First-principles data

compound, symmetry, system, functional, remark, result
amorphous SiO2 with 4.1 OH per nm², -, "reaction C8H11O2Si* + H2 → C8H12O2Si + H* at a full inhibitor layer of trimethoxy(phenyl)silane (bound by SiPh(OMe)3 + H* → SiC8H11O2* + CH4O; 2.1 per nm²), 1.45 nm² cell", r2SCAN+rVV10, this method missed its lab check on layers' densities and losses; one patch of a glass that a learned potential made; the slab has a lower form, "activation barrier relative to the adsorbed state 2.57 eV; ETS relative to the separated reactants 2.54 eV; E(adsorbed products) − E(separated reactants) 1.12 eV; reaction energy including product desorption, relative to the separated reactants 1.88 eV; reaction energy for desorption of the gaseous product 0.76 eV"
HF2⁻-induced splitting of Si(OH)F2-OSiH3 (SiO2 model cluster) at its Si–O bond under aqueous conditions, -, "3 further explicit waters, etchant at 1 mol/L, associative path", PBE0-D3(BJ)/SMD//B3LYP-D4, this method missed its lab check, "Δ‡G at 25 °C (greatest increase from the reactants or any preceding local minimum) 37.6 kJ mol⁻¹; log10 k (Eyring, per bond, k in s⁻¹, 25 °C, 1 M etchant) 6.2"
interstitial H in amorphous In-Ga-Zn oxide (In:Ga:Zn = 1:3:2), -, 168-atom sample no. 8, HISS, a learned potential made the glass; not checked against measurements, "E_CBM − ε(+1/-1) for the lowest-energy site at each q (hydride only at q = -1) -0.18 eV; (+1/-1) charge transition level below the conduction band minimum, between the most stable site of each charge state 0.26 eV"
"Pca2_1 Hf0.5Zr0.5O2:(La,Si) with 12.5% La and 6.25% Si on the cation sublattice and 3.12% charge-compensating V_O on the O sublattice", -, "stress-free, one quasi-random Hf13Zr13La4Si2O62 cell, single domain, axis 1 the long one and 3 along the polarization as counted from fluorite", GGA-PBEsol, not checked against measurements, piezoelectric stress constant e31 -0.53 C/m2; piezoelectric stress constant e32 -0.93 C/m2; piezoelectric stress constant e15 0.05 C/m2; piezoelectric stress constant e24 0.53 C/m2
amorphous Si3N4 surface with 4.3 NH2 nm⁻² and 4.3 NH nm⁻², -, "isopropanol adsorbed, 1.16 nm² cell", r2SCAN+rVV10, not checked against measurements; one patch of a glass that a learned potential made; the slab has a lower form, "adsorption energy for molecular (undissociated) adsorption, negative if favourable -0.91 eV"
elementary step Ta((CH3)3CNH)(NH)* → Ta(NH)* + (CH3)3CNH* over ε-TaN(10-11) with N termination, -, -, r2SCAN+rVV10//rev-vdW-DF2, the same calculation in rev-vdW-DF2 missed its lab check, "intrinsic activation energy of the surface step, from the adsorbed reactant 0.83 eV"
amorphous InGaZnO4 of low density (4.75 g/cm³), -, "H atom (neighbours Ga at 1.82 Å (which has 3 O); nearest O at 2.50 and 2.68 Å; H at 0.884 Å) at an O vacancy holding two H (charge +1; as H2; the missing O was bonded to 2 In, 1 Ga and 1 Zn; nearest metals Zn at 2.2 Å, Ga at 2.3 Å, In at 2.6 Å, In at 2.6 Å and Ga at 3.2 Å)", r²SCAN, not checked against measurements; a learned potential made the glass; this form is never the stable one in HSE06, isotropic part of the ¹H hyperfine tensor 62 MHz; ¹H A-tensor principal value (smallest by absolute value) 40.0 MHz; intermediate-magnitude principal value of the ¹H hyperfine tensor 41.0 MHz; principal ¹H hyperfine coupling constant of greatest magnitude 103 MHz
the gas-phase reaction Al(N(CH3)2)2(iPr-amd) → Al(CH3CH(CH3)NC(CH2)NCH(CH3)CH3)(N(CH3)2) + HN(CH3)2, -, "iPr-amd: N,N'-diisopropylacetamidinate", ωB97M-V//PBE0-D3(BJ), this method missed its lab check on main-group barriers; the saddle lies below the separated products, enthalpy of activation at 298 K for a single step 171.4 kJ mol⁻¹
gas-phase electron-impact dissociative ionization GaOF + e⁻ → O⁺ + GaF + 2e⁻, -, -, PBE0-D3(BJ)//ωB97X-D3(BJ), not checked against measurements, minimum energy thermochemically required for the reaction at 0 K 16.52 eV
a-In–Ga–Zn–O with cation ratio In:Ga:Zn = 2:1:1, -, "11 non-hydroxyl O atoms (those within 4 Å of the defect) at interstitial H (charge +1; as a hydroxyl; nearest metals Ga at 2.4 Å, In at 2.7 Å, In at 2.8 Å, Ga at 2.9 Å and Zn at 3.0 Å)", r²SCAN, "not checked against measurements; a learned potential made the glass; without the cell's charged background, about 0.2 eV higher per unit of positive charge", mean initial-state ΔEB(O 1s) relative to the same atoms with no defect 0.14 eV
AlN(0001) with 0.75 ML NH2 + 0.25 ML NH3 on the surface Al atoms, -, "reaction N-H* + MoOCl4 → N-MoCl4(OH)*, 1.00 nm² cell", optB88-vdW//r2SCAN+rVV10, r2SCAN+rVV10 missed its lab check on barriers; other bonds change too; the polar slab has an unscreened field, ETS relative to the separated reactants 0.28 eV
the gas-phase reaction Ti(NMe2)3(hfac) → Ti(NMe2)3 + hfac, -, hfac: hexafluoroacetylacetonato, ωB97M-V//PBE0-D3(BJ), not checked against measurements, DH_298 (bond dissociation enthalpy) 449.5 kJ mol⁻¹; Gibbs free energy of reaction at 298 K and 1 bar 383 kJ mol⁻¹; Gibbs free energy of reaction at 500 K and 1 bar 336 kJ mol⁻¹; Gibbs free energy of reaction at 700 K and 1 bar 289 kJ mol⁻¹
a-MoO3 with 4.1 OH/nm² (Mo native oxide model), -, "HfCl4 adsorbed on a full inhibitor layer of acetic acid (bound by AcOH + OH* → C2H3O2* + H2O; 4.1 per nm²), 1.46 nm² cell", rev-vdW-DF2//r2SCAN+rVV10, not checked against measurements; a structure isn't fully relaxed; includes a rearrangement of the surface; one patch of a glass that a learned potential made; the reference layer relaxed to a lower form, "adsorption energy for molecular (undissociated) adsorption, negative if favourable -1.02 eV"
gas-phase reaction SiF4 + H2O → SiF3(OH) + HF, -, -, ωB97M(2)//PBE0-D3(BJ), not checked against measurements; the barrier from the reactants' complex may be much higher, "ΔH‡ (298 K), one step, relative to separated reactants 100.6 kJ mol⁻¹"
4H-carborundum, "P6_3mc, hexagonal", "vacancy on the carbon sublattice neighboring a vacancy on the carbon sublattice, 4H polytype, charge +2, on the C site with 4 Si at 1.89 Å and the C site with 4 Si at 1.88 to 1.90 Å", r²SCAN, the vacancy's electrons may be shared out unevenly, Bader charge on a single Si atom at 1.3 Å from the defect centre 1.08 e; Bader charge on a single Si atom at 2.1 Å from the defect centre 2.08 e; average partial charge from Bader analysis of 2 silicon atoms 2.5 Å away from the defect center 2.26 e; average partial charge from Bader analysis of 2 carbon atoms 2.6 Å away from the defect center -2.63 e; average partial charge from Bader analysis of 2 carbon atoms 2.7 Å away from the defect center -2.70 e; average partial charge from Bader analysis of 2 silicon atoms 3.1 Å away from the defect center 2.23 e
Si–O bond cleavage in Si(OH)3-OGa(OH)2(H2O) (gallium silicate cluster model) by H3PO4 in aqueous solution, -, "3 further explicit waters, etchant at 1 mol/L, associative path", B3LYP-D4/C-PCM, "this method missed its lab check; the metal has fewer neighbors than in many solids, so may react far more easily than its film; the metal may hold too few waters; forms with a further bridge, which can be much lower, were left out", "Gibbs free energy rise ΔG (25 °C, between the two barrier-defining points of ωB97M-V) 69.5 kJ mol⁻¹"
NH2/Al3Ti(110) adlayer system with Al termination, -, 1.4 nm² cell, optB88-vdW//rev-vdW-DF2, "not checked against measurements; the surface itself rearranges; may be far too high, as forms that rebuild the surface were set aside", "E_f per adsorbate at 12.9 nm⁻² (average, referenced to NH3(g) and H2(g)) -0.79 eV; E_f per adsorbate at 15.0 nm⁻² (average, referenced to NH3(g) and H2(g)) -0.48 eV"
unsupported (111) nanosheet comprising 3 cationic layers of orthorhombic Pca21-ZrO2, -, "polar axis c, bare", HSE06 on r2SCAN+rVV10 geometries, not checked against measurements, parent bulk phase energy with the monoclinic (P21/c) bulk set to zero 62.7 meV per cation; vacuum level offset ΔE_vac (positive polar face minus negative polar face) -0.85 eV
wurtzite ZnO, P63mc, "Cu on Zn's site next to interstitial H, charge +1, Cs symmetry, local vibrational mode: the 2nd highest of 4, a bend or wag of H across its bond to O", PBEsol at r2SCAN's lattice, -, harmonic vibrational frequency 701 1/cm
clean α-Al2O3(0001) surface, -, "O atom (bonded to C and Al, and to Al of the surface) of intact adsorbed AlMe2(OiPr), coverage 0.73 per nm²", r2SCAN ΔSCF on r2SCAN+rVV10 geometries, "its lab check passed, but had no case like this; at best metastable, as a reacted form is lower", binding energy Eb of the oxygen 1s level with respect to the vacuum level of the surface without adsorbates (calibrated to one measured line) 537.42 eV; O 1s BE shift from the substrate signal 2.08 eV; initial-state O 1s chemical shift referenced to the substrate signal 1.73 eV; final-state (screening) contribution to the O 1s binding energy shift from the substrate line 0.35 eV
Si–Ge bond cleavage in SiH2(OH)-Ge(GeH3)3 (a cluster model of SiGe) by F⁻ in aqueous solution, -, "3 further explicit waters, etchant at 1 mol/L, associative path", PBE0-D3(BJ)/SMD//B3LYP-D4, this method missed its lab check, Gibbs free energy of the product complex relative to the separated reactants at 25 °C -19.8 kJ mol⁻¹
(110) surface of molybdenum with a 2×1 superstructure of oxygen in threefold hollows at half-monolayer coverage, -, "C atom (bonded to 3 H and Hf) of intact adsorbed HfCp2Me2, coverage 0.89 per nm²", PBEsol ΔSCF on r2SCAN+rVV10 geometries, "its lab check passed, but had no case like this; at best metastable, as a reacted form is lower; the hole is probably overscreened in this small cell", C 1s core-electron binding energy (CEBE) from EF on a scale anchored to one measured line 283.64 eV
Hf/N-terminated HfN(100) with adsorbed CHCHC, -, -, optB88-vdW//rev-vdW-DF2, the same calculation in rev-vdW-DF2 missed its lab check; the program warned about an electronic state, formation energy relative to CH4(g) and H2(g) 4.15 eV
aqueous cleavage of the Si-O bond of Si(OSi(OH)3)2(OH)-OSi(OH)3 (a cluster model of SiO2) by F⁻, -, "3 further explicit waters, etchant at 1 mol/L, associative path", ωB97M-V/C-PCM//B3LYP-D4, this method missed its lab check; the change with temperature is unreliable, "log10 k (Eyring, per bond, k in s⁻¹, 80 °C, 1 M etchant) 4.1"
"polar orthorhombic (Pca21) HfO2 with Al on 6.25% of the cation sites, Ce on 3.12% of the cation sites and compensating vacancies on 1.56% of the O sites", -, "stress-free, one quasi-random Hf29Al2CeO63 cell, uniform polarization reversal through the tetragonal structure", HSE06 on r2SCAN+rVV10 geometries, not checked against measurements; the tetragonal structure is distorted, ferroelectric switching energy barrier 40.1 meV per formula unit
a-In–Ga–Zn–O with cation ratio In:Ga:Zn = 2:2:1, -, "Zn atom (bonded to 5 O at 1.97 to 2.18 Å), defect-free, quenched sample 8", LAK on r2SCAN geometries, such values missed their lab check; a learned potential made the glass, C_Q (e²qQ/h) of ⁶⁷Zn 20.8 MHz
amorphous HfO2 with 6.7×10¹⁴ OH/cm², -, "reaction [C6H6N]* + Hf(MeCp)2Me(OMe) → Me* + [C6H6N]Hf(MeCp)2(OMe) (Hf(MeCp)2Me(OMe) = methoxo(methyl)bis(methylcyclopentadienyl)hafnium) at a full inhibitor layer of aniline (bound by aniline + OH* → C6H6N* + H2O; 4.2 per nm²), 1.19 nm² cell, gas at 10 Pa", transition-state theory on rev-vdW-DF2//r2SCAN+rVV10, "not checked against measurements; a higher saddle may lie on the way; from a constrained structure, not a true saddle; one patch of a glass that a learned potential made; with estimated vibrations", "log10(net TOF / s⁻¹) at 150 °C, without competing reactions -28.7; log10(net TOF / s⁻¹) at 250 °C, without competing reactions -24.0; log10(net TOF / s⁻¹) at 350 °C, without competing reactions -20.8"
gas-phase dissociative electron attachment e⁻ + SiBr(NMe2)3 → SiBr(NMe2)2 + NMe2⁻, -, -, r2SCAN-D4//ωB97X-D3(BJ), not checked against measurements, minimum energy thermochemically required for the reaction at 0 K 3.35 eV
"rs-MgO (16-f.u. supercell, 4 Mg replaced with Be)", -, "one quasi-random cell, (111) film clamped to the lattice of TiN, space group P1", r2SCAN+rVV10, not checked against measurements; for one orientation of the dopants, "strain energy E_strain relative to the zero-stress cell 9.9 meV per formula unit; average in-plane stress (tensile positive) 5.3 GPa; epitaxial strain (biaxial, positive if tensile) 1.64 %"
isolated neutral He–Cr diatomic system, -, "lowest electronic state found, classical scattering by the repulsive part of the potential, He striking Cr at rest, by laboratory energy", scalar-relativistic r2SCAN, not checked against measurements, nuclear contribution to the stopping cross section at 108 eV 17.6 eV Å²; nuclear contribution to the stopping cross section at 323 eV 24.5 eV Å²; nuclear contribution to the stopping cross section at 1077 eV 31.4 eV Å²; nuclear contribution to the stopping cross section at 3231 eV 31.0 eV Å²
Si (elemental silicon), -, "substitutional germanium dopant neighboring the hydrogen interstitial, charge -1, C3v symmetry, local vibrational mode: the 2nd highest of 2, a bend or wag of H across its bond to Si, 2-fold degenerate", PBEsol at r2SCAN's lattice, -, harmonic frequency calculated in the 64-atom host supercell with one k-point 747 1/cm
cyclo[CCH2CCHCHCHCHCH]* on Si-terminated PtSi(011) (lattice axes b < a < c), -, -, rev-vdW-DF2, -, net QTAIM charge on the adsorbate -1.19 e; adsorption-induced work function change at a coverage of one adsorbate per 1.58 nm² -0.64 eV; largest harmonic frequency of the adsorbed species 3059 1/cm